Calculations on a C atom (bonded to 3 H and C; one of 2 alike) of intact adsorbed acetone on bare Ir(111) (coverage 0.98 per nm²) with RPBE ΔSCF on r2SCAN+rVV10 geometries (remark: not checked against measurements) yield a core-level C 1s binding-energy shift (relative to C bonded to 3 H and C in gaseous acetone, after adding the adsorbate-free surface's work function) of -1.02 eV.